When MnRhGa [P6₃/mmc] is calculated with r²SCAN with spin–orbit coupling, the magneto-crystalline anisotropy energy density K_MCA is 1.00 MJ/m³, the magnetocrystalline anisotropy (MCA) is 0.27 meV per magnetic atom, the μ₀H_a is 2.4 T, the magnetic hardness parameter κ is 1.06 and the theoretical maximum energy product is 223 kJ/m³.
When KPbTbBr₆ [P3̄1c] is calculated with hybrid DFT (HSE06) (remark: 4f levels left out), the theoretical energy gap including spin-orbit interaction is 4.16 eV and the theoretical min. direct gap (incl. SOC) is 4.23 eV.
When CaAuSn [Imm2] is calculated with DFT (r2SCAN), the Au-site Vzz is 39.2 ×10²¹ V/m², the asymmetry parameter of the electric field gradient at Au is 0.05, the Au NQCC (absolute value) is 518 MHz and the highest ν_NQR(Au) is 259 MHz.
When F on O's site in SrWON2 [P1] (site 1a at 0.49 0.0 0.04, in equilibrium with the phases into which the crystal would decompose) is calculated with r²SCAN with HSE06 band edges (remark: further charges may be stable), the formation energy ΔEf with the Fermi level at the center of the bandgap is -0.31 eV.
We ran DFT (r2SCAN) on BaNiN [P4/mmm] and found that its daylight transmission at 10 nm thickness is 56 %.
We ran DFT (r2SCAN) on VFeSb [P-3m1] and found that its V 3d partial density of states at the Fermi level per eV per V atom is 0.34, its Fe 3d partial density of states at the Fermi level per eV per Fe atom is 0.38, its Sb 5s partial density of states at the Fermi level per eV per Sb atom is 0.007 and its Sb 5p partial density of states at the Fermi level per eV per Sb atom is 0.051.
When CaMg5Pt2 [Immm] is calculated with DFT (r2SCAN), the Pt-site Vzz is -6.60 ×10²¹ V/m² and the asymmetry parameter of the electric field gradient at Pt is 0.00.
We ran hybrid DFT (HSE06) on cerium on the zinc site in ZnWN₂ [P6₃/mmc] (remark: further charges may be stable) and found that its (2+/+) charge transition level above the VBM is 0.24 eV and its (2+/+) charge transition level below the CBM is 0.72 eV.
We ran r²SCAN with spin–orbit coupling on Y₂Fe₃Si [P6₃/mmc] and found that its magneto-crystalline anisotropy energy density K_MCA is 0.67 MJ/m³ and its magnetocrystalline anisotropy (MCA) is 0.14 meV per magnetic atom.
When Ba5Pt2In [Immm] is calculated with DFT (r2SCAN), the Pt-site Vzz is -4.22 ×10²¹ V/m² and the asymmetry parameter of the electric field gradient at Pt is 0.54.
We ran r²SCAN+rVV10 on PbS [P6₃/mmc] and found that its DOS at EF with SOC is 0.013 per eV per atom.
We ran r²SCAN+rVV10 on the tetragonal NbP(001)/rhombohedral SrCeN₂(101̄4) interface and found that its shortest nearest-neighbour distance across the interface is 3.01 Å and its interface dipole is 1.55 eV.
When Sr₃Ag₂Sc₂O₅S₂ [I4/mmm] is calculated with r²SCAN with spin–orbit coupling, the intrinsic Saa(900 K) is -395 uV/K and the Seebeck coefficient along c at zero doping and T = 900 K is -1057 uV/K.
When the fluorine–vacancy pair moving on the oxygen sublattice in Al₂O₃ [C2/m] (θ-phase, q=+1) is calculated with DFT (r2SCAN) (remark: only the highest hops were relaxed with spin polarisation), the barrier to migration along, but not necessarily only along, [0 1 0] is 3.53 eV and the maximum E_saddle among steps that move the dopant is 3.25 eV.
When Ba₂CaTaO₆ [C2/m] is calculated with DFT (r2SCAN), the spin-wave stiffness coefficient is 765 meV Å² and the exchange stiffness constant Aex is 2.0 pJ/m.
We ran DFT (r2SCAN) on Ba₃Ge₂ [P4/mbm] and found that its density of states at the Fermi level is 0.70 per eV per atom and its Sommerfeld parameter γ from the bare DOS at EF is 8.20 mJ/(mol K²).
We ran hybrid DFT (HSE06) on CsCoFe₂Cl₈ [P1̄] and found that its maximum absolute site-projected moment within Fe spheres is 4.05 μ_B, its maximum absolute site-projected moment within Co spheres is 2.67 μ_B and its maximum absolute site-projected moment within Cl spheres is 0.18 μ_B.
We ran DFT (r2SCAN) on the 193Ir Mössbauer spectrum of RbIr(PO₄)₂ [R3̄] and found that its quadrupole splitting ΔEQ of Ir is 2.17 mm/s, its Ir-site Vzz is 14.1 ×10²¹ V/m² and its asymmetry parameter of the electric field gradient at Ir is 0.02.
When germanium bismuth silicon oxide glass (Ge₀.₆Bi₀.₃₄Si₀.₀₆O₁.₈₃) is calculated with DFT (r2SCAN) (remark: a learned potential made the glass), the static relative permittivity is 13.409.
When NiRh2Se4 [C2/m] is calculated with r²SCAN with spin–orbit coupling, the orbital magnetic moment of nickel with spins along [1 0 4̄] is 0.059 μ_B and the orbital magnetic moment of rhodium with spins along [1 0 4̄] is 0.007 μ_B.
We ran r²SCAN+U+rVV10 on K₂NiBr₂Cl₂ [Fmmm] and found that its Cl-site Vzz is 9.80 ×10²¹ V/m², its asymmetry parameter of the electric field gradient at Cl is 0.45, its Cl NQCC (absolute value) is 19.4 MHz and its highest ν_NQR(Cl) is 10.0 MHz.
We ran DFT (r2SCAN) on Ba₂LaCo₂TaO₈ [P4/mmm] and found that its theoretical energy gap including spin-orbit interaction is 0.13 eV.
When Ba2AuBi5 [I4mm] is calculated with r²SCAN+rVV10, the Au NQCC (absolute value) is 243 MHz and the highest ν_NQR(Au) is 121 MHz.
We ran r²SCAN with spin–orbit coupling on CrMn₂Zn [P4/mmm] and found that its orbital moment per Cr atom (M ∥ c) is -0.015 μ_B, its orbital moment per Mn atom (M ∥ c) is 0.007 μ_B, its orbital moment per Zn atom (M ∥ c) is -0.003 μ_B, its orbital magnetic moment of chromium with spins along the a axis is -0.015 μ_B, its orbital magnetic moment of manganese with spins along the a axis is 0.008 μ_B and its orbital magnetic moment of zinc with spins along the a axis is -0.002 μ_B.